Simulation summary

At the optB88-vdW//rev-vdW-DF2 level, the conversion of Al(CH₃CH(CH₂)CH₃)3* and IrCl(CO)₃* into Al(CH₃CH(CH₂)CH₃)3Cl* and Ir(CO)₃* on aluminum/iridium-terminated IrAl(110) (remark: the same calculation in rev-vdW-DF2 missed its lab check; only an estimate, as no saddle converged) shows an E_a relative to separately adsorbed reactants of 0.17 eV.
According to HSE06 hybrid DFT, Ta at an interstitial site in Si₂ON₂ in Cmc2₁ (remark: a lower state may be missing; a charge may not be stable; this method missed its lab check on levels) has an E_ZPL (hole capture, initial charge +1) of 3.52 eV, a relaxation energy for hole capture in charge state +1 of 0.84 eV, a mean phonon energy E_ph for capture of a hole by the +1 charge state of 85 meV, a Huang–Rhys factor (lower bound) for hole capture in the +1 charge state of 9.8, a classical barrier for nonradiative hole capture in charge state +1 of 2.15 eV and an emission peak energy for radiative hole capture in charge state +1 of 2.68 eV.
According to HSE06 hybrid DFT, interstitial H near the interface of amorphous HfO2 on amorphous Al2O3 (1.4 Å into the amorphous Al2O3 from interface 2, bonded to 1 O at charge +1, bonded to 2 Hf at charge -1, Fermi level at the VBM of amorphous HfO2, against H2 molecules) (remark: one site in one model; not checked against measurements) has a formation energy (q = +1) of -2.76 eV.
At the PBE0-D3(BJ)//ωB97X-D3(BJ) level, the gas-phase dissociative ionization e⁻ + Ti(CF3)(OMe)3 → Ti(CF3)(OMe)2⁺ (rearranged) + OCH3 + 2 e⁻ (remark: not checked against measurements) shows a thermochemical threshold E_th(0 K) of 10.11 eV.